## SnSi4C2Ge3 in Cm, #8, substitutional Sb impurity at the Ge site (site 3 of 3), substitution level 1/9
r2SCAN+D3(BJ)-ATM results
N(E) within ~0.4 eV of EF: 0.084 states/eV per atom